formula  symmetry  system  method  remark  surface energy [J m-2]  measured
palladium nickel germanide PdNiGe2  Pmn21  (100) surface, d_slab = 7.1 Å  GGA-PBE  -  1.2  -
HfSiC2(11-20)  R3m  d_slab = 6.6 Å  GGA-PBE  doubtful: it includes the strain energy of another functional's geometry  1.4  -
zinc-blende GaAs  F-43m  (110) surface, 10.1 Å film  MACE-MPA-0 (machine-learned potential)  -  0.6  surface energy = 0.86 J/m² (zinc-blende, (110) face)
titanium aluminide(100)  P4/nmm  d_slab = 8.4 Å  r2SCAN+rVV10  doubtful: it includes the strain energy of another functional's geometry  1.8  -
intermetallic PtAu(11-20)  P-6m2  d_slab = 9.7 Å  GGA-PBE  doubtful: it includes the strain energy of another functional's geometry  1.3  -
lithium magnesium tin germanide Li2MgSnGe2  R3m  (11-20) surface, d_slab = 9.0 Å  GGA-PBE  -  0.5  -
intermetallic AuCuSn2(10-10)  P-3m1  d_slab = 14.7 Å  r2SCAN+rVV10+SOC  doubtful: it includes the strain energy of another functional's geometry  1.0  -
AlTaO4  Pbcn  (010) surface, 5.6 Å film  GGA-PBEsol  -  1.0  -
intermetallic AlCu(110)  P4/mmm  d_slab = 7.9 Å  GGA-PBEsol  -  1.3  -
AlBN2(11-20)  P3m1  d_slab = 7.1 Å  GGA-PBEsol  -  1.2  -
fcc lithium metal(001)  -  d_slab = 15.1 Å  MEAM (force field)  -  0.4  -
GaAl2P3  I-4m2  (100) surface, 7.7 Å film  GGA-PBEsol  -  0.9  -